Simulation summary

We ran r²SCAN on heavily doped AlP (F-43m) with 1.56% substitution of P by Si ([Si] = 3.8×10²⁰ cm⁻³) (ordered doping, neutral -43m-symmetry centers, lattice parameters constrained to undoped r2SCAN values, excluding spin-orbit coupling) (remark: not checked against measurements; another form is close in energy, and other methods may prefer it; its carriers are neither clearly free nor bound; the valence band edge is ill-defined) and found that its theoretical average minority-spin in-gap impurity band energy relative to the VBM is 0.25 eV, its theoretical E_min − EV for the minority-spin impurity band in the band gap is 0.14 eV, its theoretical minority-spin in-gap impurity band maximum above the valence band edge is 0.34 eV, its occupied fraction of the minority-spin impurity band in the gap is 52 %, its Si site-projected character of the minority-spin impurity band (IB) within the bandgap is 21 % and its contribution of the atoms neighboring Si to the minority-spin in-gap impurity band is 15 %.
When AlN (space group P63mc) doped with 1.3×10²¹ cm⁻³ Sn (2.78% of the Al sublattice) (neutral dopants in a periodic supercell, undoped r2SCAN lattice parameters, without SOC) is calculated with TASK on r2SCAN geometries (remark: not checked against measurements), the theoretical average minority-spin in-gap impurity band energy relative to the VBM is 4.98 eV, the theoretical E_min − EV for the minority-spin impurity band in the band gap is 4.76 eV, the theoretical minority-spin in-gap impurity band maximum above the valence band edge is 5.07 eV, the occupied fraction of the minority-spin impurity band in the gap is 0.0 %, the Sn site-projected character of the minority-spin impurity band (IB) within the bandgap is 31 % and the contribution of the atoms neighboring Sn to the minority-spin in-gap impurity band is 53 %.